Calculations on HfNb$_{4}$ intermetallic (Fmmm, no. 69) with PET-MAD-S 1.6 (machine-learned potential) yield a volume of 18.9 Å³ per atom. Calculations on beryllium magnesium zinc telluride (BeMg$_{2}$Zn$_{2}$Te$_{5}$) (R3m, no. 160) with DFT-PBEsol (remark: without LO-TO splitting) yield a highest zone-center phonon of 469 cm⁻¹.